rhombohedral AlInSe3 in R32 by DFT-PBEsol → density 5.510 g/cm³, mean distance to the nearest neighbour 2.588 Å, lattice constant a 6.661 Å, lattice constant c 17.82 Å, mean distance from Se to its 4 nearest neighbours 2.658 Å